Calculations on a neutral tin vacancy defect (Vac_Sn) in Pd₂Sn [No. 62] (Sn-rich regime) with DFT (r2SCAN) yield an E_f of 1.85 eV.
With DFT (r2SCAN), we obtain for CsKAgPO₄ [No. 62] a compression modulus of 39 GPa.
Calculations on Pd₇Bi₈ [No. 164] with r2SCAN+rVV10 yield a calculated electronic band gap of 0.00 eV.
With DFT (r2SCAN), we obtain for MgHf₃N₄ [No. 221] (face: (6 1 0)) a {610} Wulff area fraction of 0.0 %.
Calculations on the (010) surface of MgAl2Te3Se [Aem2] with r2SCAN+rVV10 yield a surface energy of 0.49 J/m2.
With DFT (r2SCAN), we obtain for Mn₂InN [No. 63] a magnetic moment of 0.00 Bohr magnetons per atom.
Calculations on dibarium ferrite (Ba₂Fe₂O₅) [No. 66] with r2SCAN+U yield a calculated electronic band gap of 2.23 eV.
With RPBE, we obtain for the (110) surface of V4SiSb2 [I4/mcm] (slab: large) an E_ads(H) from RPBE of -0.72 eV, an E_ads(S) from RPBE of -2.56 eV and a RPBE adsorption energy difference E_ads(H) − E_ads(S) of 1.84 eV.
Calculations on Co₈Ga₇Ge₅ [No. 156] with DFT (r2SCAN) yield a mean atomic volume of 13.3 Å³ per atom.
With HSEsol, we obtain for Mg3Zn8InTe12 [P1] a calculated electronic band gap of 1.01 eV.
With hybrid DFT (HSE06), we obtain for GeSi3 [P-3m1] a calculated direct gap E_g^dir of 1.17 eV and a calculated SOC-corrected band gap of 0.66 eV.
Calculations on KGd(CO3)2 [Pmc21] with DFT (r2SCAN) yield a compression modulus of 61 GPa.
With r2SCAN+rVV10, we obtain for a (010) slab of Li₂ZnSe₂ [No. 31] an IP of 5.06 eV.
With DD-RSH-CAM with spin-orbit coupling, we obtain for Ca₄BiO₆ [No. 146] a calculated electronic band gap of 2.73 eV.
Calculations on ZrPdAu2 [Pmmn] with DFT (r2SCAN) yield a compression modulus of 164 GPa.
With DFT (r2SCAN), we obtain for a (001) slab of Sc₇Pd₄₀AlSn₈ [No. 139] a surface energy of 1.46 J/m2.
With r2SCAN+rVV10, we obtain for ZrPt₂Sn₃ [No. 224] a compression modulus of 133 GPa.
Calculations on Sr₃SnNb₈O₂₄ [No. 2] with DFT (r2SCAN) yield a calculated electronic band gap of 2.30 eV.
Calculations on a (121) slab of LiCuP₂N₄ [No. 82] with DFT (r2SCAN) (remark: may be polar) yield a surface energy of 2.10 J/m2.
With DFT (r2SCAN), we obtain for GaZr₂SbSe₂ [No. 115] a compression modulus of 107 GPa.
Calculations on silicon dicarbide (SiC₂) [No. 33] with G₀W₀@r2SCAN yield a calculated direct bandgap E_g,dir (G0W0 with SOC) of 4.12 eV and a calculated difference between the direct and fundamental band gaps (G0W0+SOC) of 0.84 eV.
Calculations on Ti₁₉AsS₃₆ [No. 164] with DFT (r2SCAN) yield a ρ_calc of 3.25 g cm⁻³, a decomposition energy (negative if stable) of 25 meV atom⁻¹, an E_coh of 5.01 eV atom⁻¹ and an electronic density of states at the Fermi level N(E_F) of 0.48 per eV per atom.
With HSE06+D3, we obtain for Y2Se3 [Fddd] a ΔH_f of -2.19 eV atom⁻¹.
Calculations on a (100) slab of TaSiAs [No. 62] with DFT (r2SCAN) yield a vacuum work function of 4.86 eV.
With DFT (r2SCAN), we obtain for a neutral Cu vacancy in CuMg2InTe4 [I-42m] (Cu-rich) an E_f of 0.66 eV.
Calculations on Zn₃BeO₄ [No. 31] with r2SCAN+rVV10 yield a compression modulus of 169 GPa.
Calculations on indium monosulfide (InS) [No. 8] with DFT (PBEsol) yield a compression modulus of 22 GPa.
With hybrid DFT (HSE06), we obtain for Ba₅Sr₁₂ZnFe₁₂N₂₄ [No. 1] a calculated electronic band gap of 1.78 eV.
Calculations on ordered Cd₀.₇₅Zn₀.₂₅O [No. 166] with r2SCAN+rVV10 yield a magnetic moment of 0.00 Bohr magnetons per atom.
Calculations on Ba4MnO6 [I4/mmm] with DFT (r2SCAN) yield a mean atomic volume of 17.0 Å³ per atom.
With DFT (r2SCAN), we obtain for Zr₃TaN₂ [No. 63] a ρ_calc of 8.70 g cm⁻³, a decomposition energy (negative if stable) of 83 meV atom⁻¹, an E_coh of 7.03 eV atom⁻¹ and an electronic density of states at the Fermi level N(E_F) of 0.37 per eV per atom.
With DFT (PBEsol), we obtain for TiNiGe half-Heusler a mean atomic volume of 14.6 Å³ per atom.